Calculated properties

Crystal	Space group	Case	Functional	Remark	Result
KHf₈Os₆Au₄	P4/mmm	-	DFT-r2SCAN	-	mass density 14.59 g/cm^3; E_coh 6.59 eV atom⁻¹; density of states at the Fermi energy 0.284 per eV per atom
YCu₂TlP₂	P3̄m1	-	r2SCAN, for its lowest face	-	surface energy γ 0.24 J m-2; work function 3.69 eV
silicon-doped BP with a dopant concentration of 10^19.6 cm⁻³, annealed at 700 °C after growth at 1100 °C, an anion share of 0.5 and a hydrogen partial pressure of 10^−1 bar	-	-	r2SCAN	in holes, at the solubility limit	common logarithm of the doping limit per cubic centimetre 18.44
YSbF₈	P1̄	-	r2SCAN+rVV10	-	mass density 4.76 g/cm^3; E_coh 4.58 eV atom⁻¹
Pt₃Sn/Ru/Pt(111) system at a strain of −2% and a temperature of 150 °C	-	-	RPBE energies in a Boltzmann average over cells with 0 to 3 CO	-	θ_CO 0.00 ML
Li₂BaCaH₆	P4/mmm	-	DFT-r2SCAN	-	net spin moment 0.00 μB/atom
NaAlS₂	R3̄m	interstitial H	the study of a defect (r2SCAN, against HSE06's band edges)	-	defect formation energy (DFE) with E_F at the center of the band gap, under defect-favoring growth conditions 1.88 eV
RbSbF₆ (rubidium hexafluoroantimonate)	R3̄	(112̄0)-oriented surface	r2SCAN+rVV10	-	χ (semilocal DFT) 4.09 eV; semilocal ionization energy 10.34 eV